First-principles data

| Formula | Space group | Case | Functional | Calculated energy gap [eV] |
|---|---|---|---|---|
| YTaN2 | P63/mmc | (11-20) surface, 4.7 Å film | DFT-r2SCAN | 0.00 |